First-principles data

GGA-PBEsol run on Mn2SrBa2O8 (R-3m, #166), -1.5% (0001) biaxial strain finished: volume per atom = 14.4 A^3/atom